First-principles data

We ran vdW-DF-cx on the (10-10) surface of Ti6CoS2 (space group P-62m) (11.6 Å film) and found that its density of states within about 0.2 eV of the Fermi energy is 0.863 states/eV per atom, its spin polarization near the Fermi level is 2.37 % and its maximum spin magnetic moment on a single atom is 0.748 μB.

We ran HSE06 on the (0 1 0) face of Ga₂Ca₃Ge₄ (space group #12) (4.1 Å thin film) and found that its ionization potential (IP) is 3.89 eV.

When P substituting for S (PS) (site 1 of 2) in In₆TeS₂Se₃ (space group #156) (25% P-doped) is calculated with DD-RSH-CAM (remark: doubtful), the theoretical energy of the lowest unoccupied state relative to the highest occupied state is 0.000 eV, the total magnetization of the cell is 0.125 μB and the maximum spin magnetic moment on a single atom is 0.095 μB.

We ran HSE06 on Zr₄CO (space group #10) and found that its cell volume per atom is 16.5 Å3/atom.

When the (101̄0) face of Cu₃SrSi₂ (space group #194) (10.4 Å thin film) is calculated with HISS (remark: doubtful: it includes the strain energy of another functional's geometry), the γ_surf is 1.13 J/m2.

When the (0 1 0) face of Cd₂SeTe (space group #31) (8.9 Å thin film) is calculated with GGA-PBEsol, the ionization potential (IP) is 5.45 eV.

When Fr₂Se (space group #225) is calculated with HSE06, the theoretical band gap is 2.07 eV.

We ran r²SCAN on a neutral Ag-site vacancy (VAg) in CuAgYMg (space group #216) (32-site supercell) and found that its density of states within about 0.4 eV of the Fermi energy is 0.639 states/eV per atom.

When the (0 1 0) face of PdTa₂ (space group #69) (12.8 Å thin film) is calculated with HSE12 (remark: doubtful: it includes the strain energy of another functional's geometry), the γ_surf is 2.53 J/m2.

When the (0 1 0) face of Mo₄WNb (space group #35) (8.9 Å thin film) is calculated with r2SCAN+SOC, the workfunction is 4.61 eV.

We ran r2SCAN+rVV10 on Cr₂AsPS₈ (space group #8) and found that its magnetization M is 0.50 μ_B/atom.

When the (1 0 0) face of GaBa₄O (space group #31) (10.6 Å thin film) is calculated with GGA-PBEsol, the workfunction is 1.93 eV.